| formula | case | functional | shortest bond from adsorbate Mo to surface S [Å] | shortest bond from adsorbate O to surface Zn [Å] | largest change in Mo-Cl bond length on adsorption [Å] | largest change in Mo-O bond length on adsorption [Å] |
|---|---|---|---|---|---|---|
| MoO2Cl2 adsorbed on bare zinc-blende ZnS(110) | coverage 0.82 per nm², intact | r2SCAN+rVV10 | 2.67 | 2.18 | 0.060 | 0.037 |